Crystal, System, Theory, Remark, Initial-state Zn 1s core-level binding energy shift relative to the Zn average in the defect-free film [eV], Defect-induced initial-state shift in the Zn 1s binding energy of the same atom [eV]
"amorphous mixed oxide of indium, gallium and zinc in the atomic proportions 4:2:3", "Zn atom (bonded to 3 O; to 4 O without the defect; 1.83 Å from the defect) at an O vacancy (charge 0; the missing O was bonded to 2 In and 2 Zn; nearest metals Zn at 1.8 Å, In at 1.9 Å, Zn at 2.1 Å, In at 2.4 Å and Ga at 3.4 Å)", r2SCAN meta-GGA, not checked against measurements; a learned potential made the glass; with the core hole its sign may differ, 0.69, 0.59